When Au(HSO4)(H2O)3²⁺ (aq) (square planar, singlet, ligand bound by 1 sulfuryl O, protonated at sulfuryl O; ligand, in any protonation state: sulfate) is calculated with ωB97M-V/SMD//B3LYP-D4 with no outer waters, the intrinsic atomic orbital (IAO) charge of the Au atom is 1.59 e, the intrinsic atomic orbital charge on the hydrogen sulfate ligand is -0.5 e, the mean q_IAO per H₂O ligand is 0.30 e and the intrinsic atomic orbital (IAO) charge of the most positive hydrogen is 0.481 e.